Calculated properties

r²SCAN+rVV10 predicts that the etch step (*Si)(*SiH)2SiH + HF(g) → (*SiH)2SiHF + *SiH (HF breaking the Si-Si back bond) on H-terminated Si(110) (one H per surface Si atom) (periodic slab with a lateral area of 1.25 nm²) has a Δμ⊥ per cell (initial surface → TS, outward positive) of -0.05 e Å, a charge q on the reacting F at the TS geometry by Hirshfeld partitioning of -0.07 e, a charge q on the reacting H at the TS geometry by Hirshfeld partitioning of 0.09 e and an outward dipole moment of the cell with the products adsorbed, relative to the unreacted surface of -0.09 e Å.
r²SCAN+rVV10 predicts that the etch step (*O)3Si(OH) + HCOOH(g) → (*O)2Si(OCHO)(OH) + *OH (HCOOH breaking the Si-O back bond) on α-cristobalite SiO2(101) at a single-silanol coverage of 4.9 groups/nm² (periodic slab with a lateral area of 1.63 nm²) has an outward dipole moment of the cell with the products adsorbed, relative to the unreacted surface of 0.21 e Å.